compound & symmetry & case & theory & remark & defect formation energy [eV] \\
\hline
CaCuZnAl & R3m, No. 160 & neutral vacancy on the Al sublattice, 32-atom cell, chemical potentials of the pure elements & r2SCAN meta-GGA & - & 1.89 \\
Ta$_{4}$W$_{3}$ & I4/mmm, No. 139 & neutral vacancy on the W sublattice (next to 4 Ta and 4 W), in the tungsten-rich limit, using a cell of 35 atoms & PET-MAD-S 1.6 (machine-learned potential) & - & 3.27 \\
ordered Mg$_{0.5}$Cd$_{0.5}$In$_{2}$O$_{4}$ & R3m, No. 160 & neutral vacancy on the O sublattice (next to 3 In and 1 Mg), 28-atom cell, chemical potentials of the pure elements & AM05 & doubtful: it includes the strain energy of another functional's geometry & 4.31 \\
Ba$_{2}$AuO$_{2}$Br & R$\bar{3}$m, No. 166 & neutral Au on the Br site, 24-atom cell, chemical potentials of the pure elements & SCAN & doubtful: it includes the strain energy of another functional's geometry & 3.44 \\
Ti4Pt3 & R-3 & neutral Ti vacancy (site 2 of 3), 28-atom cell, Ti-rich & r2SCAN meta-GGA & - & 1.53 \\
MgPt$_{2}$Si$_{2}$ & C2/m, No. 12 & neutral Pt on the Mg site, 30-atom cell, chemical potentials of the pure elements & HSE06 hybrid DFT & doubtful: it includes the strain energy of another functional's geometry & 1.20 \\
Sc$_{3}$NiGa$_{3}$Si$_{2}$ & P31m, No. 157 & neutral vacancy on the Ga sublattice, 27-atom cell, chemical potentials of the pure elements & r2SCAN meta-GGA & - & 1.32 \\
Co$_{3}$NiGe$_{8}$ & C2, No. 5 & neutral Co on the Ge site (site 1 of 4), 36-atom cell, chemical potentials of the pure elements & MACE-MPA-0 (machine-learned potential) & - & 0.81 \\
ordered In$_{0.125}$Al$_{0.875}$P$_{0.125}$As$_{0.875}$ & Cm, No. 8 & neutral In on the Al site (site 2 of 5), 32-atom cell, chemical potentials of the pure elements & SCAN & doubtful: it includes the strain energy of another functional's geometry & 0.72 \\
ordered CdS$_{0.2}$Se$_{0.2}$Te$_{0.6}$ & Cm, No. 8 & neutral vacancy on the Cd sublattice (next to 1 Se and 3 Te), 30-atom cell, chemical potentials of the pure elements & DFT (PBEsol) & - & 2.28 \\
MnRh$_{4}$CuGa$_{2}$ & P4/mmm, No. 123 & neutral Ga on the Mn site, 32-atom cell, chemical potentials of the pure elements & PET-OMat-S (machine-learned potential) & not the ground state & -0.85 \\
ordered PtNiGe$_{1.25}$Si$_{0.75}$ & Cm, No. 8 & neutral Pt on the Ge site (site 1 of 4), 32-atom cell, chemical potentials of the pure elements & DFT-LDA & doubtful: it includes the strain energy of another functional's geometry & 0.87 \\